| Formula | Space group | System | Method | Remark | Result |
|---|---|---|---|---|---|
| FeAsS | P21/c | -4.5% biaxial strain in the (100) plane | PBE | doubtful | hole mass (harmonic mean over directions) 0.943 m_e; energy relative to the unstrained cell 80.92 meV/atom; mean in-plane stress, positive in tension -21.57 GPa |
| ordered Sn0.25Ge0.75Te | Cm | - | SCAN | - | hole mass (harmonic mean over directions) 0.073 m_e |
| Al2AsSb | R3m | - | PBEsol | - | hole mass (harmonic mean over directions) 0.170 m_e; shear modulus (Hill average) 33.62 GPa; Young's modulus (Hill average) 85.25 GPa; elastic constant C11 110.6 GPa; elastic constant C12 37.85 GPa |
| PbCaTe2 | P4/mmm | - | TPSS | doubtful | hole mass (harmonic mean over directions) 0.149 m_e |
| Al2InSc3N6 | P4mm | - | rSCAN | doubtful | hole mass (harmonic mean over directions) 0.583 m_e |
| ordered In0.5Sc0.25Al0.25N | Cm | +2% axial strain along [100] at fixed cross-section | AM05 | - | hole mass (harmonic mean over directions) 1.479 m_e; energy relative to the unstrained cell 3.622 meV/atom; uniaxial stress, positive in tension 4.524 GPa |
| TiMg2GeO6 | R3 | in the unit cell of Mg2SnGeO6 | PBEsol | doubtful | hole mass (harmonic mean over directions) 1.975 m_e |
| LuCsC2O6 | C2/c | [100] axis strained uniaxially by +1% | PBE | doubtful | hole mass (harmonic mean over directions) 2.916 m_e |
| Al2YLaO6 | I-42m | [001] axis strained uniaxially by -1.5% | r2SCAN | doubtful | hole mass (harmonic mean over directions) 2.225 m_e |
| MoW2S6 | Cm | under biaxial strain of +2.4% in the (001) plane, other dimensions fixed | GFN1-xTB (tight binding) | - | hole mass (harmonic mean over directions) 0.754 m_e; energy relative to the unstrained cell 8.267 meV/atom; mean in-plane stress, positive in tension 3.001 GPa |
| SnTiSr2O6 | I4/m | [001] axis strained uniaxially by +0.75% | PBEsol | doubtful | hole mass (harmonic mean over directions) 1.737 m_e |
| YScAlN3 | P3m1 | - | LAK | - | hole mass (harmonic mean over directions) 0.459 m_e |
| ordered Ga0.5Al0.5N | Pm | under biaxial strain of +2.4% in the (010) plane, other dimensions fixed | PBEsol | - | hole mass (harmonic mean over directions) 0.598 m_e; energy relative to the unstrained cell 17.30 meV/atom; mean in-plane stress, positive in tension 10.27 GPa |
| ordered Ge0.75Si0.25 | R-3m | - | PBEsol | doubtful: the gap is so narrow that the bands may be inverted | hole mass (harmonic mean over directions) 0.052 m_e |
| Ta2PbO6 | Pnma | - | PBEsol | doubtful | hole mass (harmonic mean over directions) 0.938 m_e |
| Ti2HfBa3O9 | P4/mmm | at 6 GPa | PBEsol | doubtful | hole mass (harmonic mean over directions) 1.115 m_e |